Computed values

TiPd5Au2 [I4/mmm]
functional: r2SCAN meta-GGA
quadrupole coupling size (Au): 47.2 MHz
highest NQR line (Au): 23.6 MHz

AuIrZr2 [P4/mmm]
functional: r2SCAN meta-GGA
quadrupole coupling size (Ir): 82.1 MHz
highest NQR line (Ir): 41.1 MHz
field gradient Vzz (Au): -6.95 ×10²¹ V/m²
field gradient's asymmetry (Au): 0.00
quadrupole coupling size (Au): 91.9 MHz
highest NQR line (Au): 46.0 MHz

GaIr2Ta2Sb [I-42d]
functional: r2SCAN meta-GGA
quadrupole coupling size (Ir): 226 MHz
highest NQR line (Ir): 127 MHz

In2Mg2LaCa2 [R-3m]
functional: r2SCAN meta-GGA
quadrupole coupling size (La): 3.67 MHz
highest NQR line (La): 0.787 MHz
field gradient Vzz (Mg): 2.43 ×10²¹ V/m²
field gradient's asymmetry (Mg): 0.00
quadrupole coupling size (Mg): 11.7 MHz
highest NQR line (Mg): 3.51 MHz

InZn2Ca8 [Imm2]
functional: r2SCAN meta-GGA
quadrupole coupling size (In): 133 MHz
highest NQR line (In): 22.1 MHz

LaAu2In [P63/mmc]
functional: r2SCAN meta-GGA
quadrupole coupling size (Au): 13.9 MHz
highest NQR line (Au): 6.95 MHz

Au2Pd2La5 [Cmce]
functional: r2SCAN meta-GGA
quadrupole coupling size (Au): 253 MHz
highest NQR line (Au): 135 MHz

Rb2OsO2Cl4 [I4/mmm]
functional: r2SCAN+rVV10
quadrupole coupling size (Os): 1416 MHz
highest NQR line (Os): 708 MHz

MnAu2Cl8 [C2/c]
functional: r2SCAN+U+rVV10
quadrupole coupling size (Au): 46.9 MHz
highest NQR line (Au): 26.6 MHz

Na2Li3AuO4 [C2/m]
functional: r2SCAN meta-GGA
quadrupole coupling size (Au): 377 MHz
highest NQR line (Au): 189 MHz

La3MgIr [P-1]
functional: r2SCAN meta-GGA
quadrupole coupling size (Ir): 537 MHz
highest NQR line (Ir): 299 MHz

Ba3LuIr2O9 [P63/mmc]
functional: r2SCAN meta-GGA
quadrupole coupling size (Ir): 631 MHz
highest NQR line (Ir): 315 MHz

La2Ir [P42/mnm]
functional: r2SCAN meta-GGA
quadrupole coupling size (Ir): 347 MHz
highest NQR line (Ir): 189 MHz

Sn2AuIrLa [P4/nmm]
functional: r2SCAN meta-GGA
quadrupole coupling size (Au): 110 MHz
highest NQR line (Au): 55.0 MHz

IrMnS3 [R-3]
functional: r2SCAN meta-GGA
quadrupole coupling size (Ir): 74.1 MHz
highest NQR line (Ir): 37.0 MHz

Bi4Au2Ni [R-3m]
functional: r2SCAN+rVV10
quadrupole coupling size (Au): 91.6 MHz
highest NQR line (Au): 45.8 MHz